## Cl2H2MnO [Pnma, No. 62], (100) slab, film thickness 8.9 Å
HSE06 results
computed E_g: 4.66 eV

## KTlInTiCl6 [R3]
PBEsol results
density: 3.594 g/cm3
average nearest-neighbor distance: 2.619 Å
a-axis lattice constant: 7.670 Å
c-axis length: 16.84 Å
mean bond length at the Tl site for 6-fold coordination: 3.179 Å
mean bond length at the K site for 6-fold coordination: 3.192 Å

## CaCo6As4 [P-6m2]
r2SCAN results
density of states within about 0.4 eV of the Fermi energy: 0.666 states/eV per atom

## Ag-Au-Al compound Ag3Au5Al6 [Amm2, No. 38]
mBEEF results
remark: doubtful: it includes the strain energy of another functional's geometry
E_form: -0.40 eV/atom

## BiCs2K2SbZn [R3m, No. 160]
TPSSh results
computed E_g: 1.36 eV

## disodium peroxide [P63/mmc, No. 194], neutral copper in an interstitial position, 32-atom host supercell, O-rich regime
PBEsol results
E_form: 1.67 eV

## Rh-Co compound RhCo [P4mm, No. 99], (110) slab, film thickness 5.5 Å
PBEsol results
workfunction: 5.01 eV

## calcium manganese iridium germanide CaMnIrGe2 [I-4m2, No. 119], (100) slab, film thickness 4.0 Å
r2SCAN results
total magnetic moment per atom: 0.85 Bohr magnetons per atom

## Au-In compound AuIn3 [Pmmn, No. 59], (100) slab, film thickness 10.4 Å
HSE06 results
density of states within about 0.2 eV of the Fermi energy: 0.370 states/eV per atom

## nickel zinc germanide Ni4Zn3Ge [I4/mmm, No. 139], (100) slab, film thickness 7.7 Å
PBEsol results
workfunction: 4.73 eV

## β-vanadia, bromine substitutional on oxygen (site 5 of 5), site fraction 1/20
HSE06+D3(BJ) results
computed largest energy gap near the Fermi level: 1.342 eV
computed energy separation between the highest filled and lowest empty states: 0.000 eV
total spin magnetic moment of the cell: 1 Bohr magnetons
largest single-site spin moment (m_max): 0.287 Bohr magnetons
experiment: undoped V2O5 (Pmmn): band gap = 2.3 eV

## Ti-Nb compound TiNb, (110)-cut slab, about 14 Å thick, with iron in place of the outermost niobium
r2SCAN results
remark: doubtful
density of states within about 0.2 eV of the Fermi energy: 1.427 states/eV per atom
spin polarization around the Fermi energy: -11.07 %
largest single-site spin moment (m_max): 2.387 Bohr magnetons

## 6H-SiC [P63mc], Ir substituting for Si (site 2 of 3), 1 in 24
HSE06 results
computed largest energy gap near the Fermi level: 0.951 eV
computed energy separation between the highest filled and lowest empty states: 0.055 eV
total spin magnetic moment of the cell: 1 Bohr magnetons
largest single-site spin moment (m_max): 0.341 Bohr magnetons
experiment: undoped SiC (6H, P63mc): band gap = 2.86 eV (298 K, indirect)

## Fe2Te [P-3m1], sheet, 1 layer
LDA results
remark: doubtful
workfunction: 4.35 eV

## Ti-Nb-Mo compound TiNbMo14 [Cmmm, No. 65], neutral molybdenum-site vacancy (site 6 of 6), calculated in a cell of 32 atoms
r2SCAN results
density of states within about 0.4 eV of the Fermi energy: 0.605 states/eV per atom

## ordered Mg0.25Zn0.75S0.25Se0.75 [Cm, No. 8], (010) slab, film thickness 4.0 Å
PET-OMAD-S (machine-learned potential) results
surface energy per unit area: 0.36 J m-2

## titanium bismuth phosphide Ti6Bi2P [P-62m, No. 189], (10-10) slab, film thickness 12.5 Å
AM05 results
density of states within about 0.2 eV of the Fermi energy: 0.939 states/eV per atom

## titanium manganese gallium carbide TiMnGaC [P-6m2, No. 187], nitrogen substitutional on carbon, site fraction 1/8
PBEsol+DMFT results
largest local d moment surviving at long times in the paramagnet: 2.196 Bohr magnetons
maximum short-time (τ = 0) d-shell moment: 2.813 Bohr magnetons

## SrPd12 [Immm]
HSE06 results
density of states within about 0.4 eV of the Fermi energy: 0.903 states/eV per atom

## BaFe2H6, (10-11) film, about 9 Å thick (on the ordered crystal's own axes)
optPBE-vdW results
workfunction: 3.72 eV

## Mo-Rh-Pt compound MoRh4Pt4 [I4/mmm, No. 139], (100) slab, film thickness 8.2 Å
r2SCAN+SOC results
remark: doubtful: it includes the strain energy of another functional's geometry
surface energy per unit area: 2.52 J m-2

## strontium copper tin antimonide SrCu2SnSb2 [P-3m1, No. 164], germanium substitutional on antimony, site fraction 1/8
AM05 results
remark: doubtful: it includes the strain energy of another functional's geometry
energy of substitution: 0.47 eV

## ordered Hf0.5Ti0.5Ni [P21/m, No. 11], (010) slab, film thickness 7.9 Å
LDA results
density of states within about 0.2 eV of the Fermi energy: 0.953 states/eV per atom

## lanthanum copper gold arsenide La2Cu3AuAs4 [C222, No. 21]
r2SCAN results
a-axis lattice constant: 6.253 Å
lattice parameter b: 6.312 Å
c-axis length: 9.767 Å